First-principles data

| formula | symmetry | system | functional | result | observed |
|---|---|---|---|---|---|
| Ruddlesden-Popper BaLa2Fe2O7 | - | - | DFT (r2SCAN) | max. atomic moment 3.72 μ_B; μ_0M 0.00 T; FM stabilisation energy against the most favourable competing order -339 meV per magnetic atom | - |
| MnIrO4 | I41md | (110) surface | DFT (r2SCAN) | γ_surf 1.8 J/m2 | - |
| alpha-MnSe | Fm-3m | - | DFT (r2SCAN) | bulk modulus B 72 GPa | - |
| alpha-cadmium diphosphide | - | - | DFT (r2SCAN) | mass per unit volume 4.13 g cm⁻³; energy above the convex hull of competing phases -45 meV/atom; cohesive energy (E_coh) 2.82 eV/atom | density = 4.19 g/cm³ (α, single crystal, directly measured density) |
| GeSbSe | C2/m | - | hybrid DFT (HSE06) | computed band gap 0.5 eV | - |
| In2S3 (indium sulfide) | Imm2 | - | r2SCAN+rVV10 | ΔH_f -0.7 eV/atom | In2S3 (I41/amd): formation enthalpy = -355.8 kJ/mol (298 K) |
| Dy4HgS2 | Cmcm | - | DFT (r2SCAN) | cell volume per atom 24 A^3/atom | - |
| KAl3Si3O10(OH)2 | Cc | - | hybrid DFT (HSE06) | computed direct band gap 6.74 eV | - |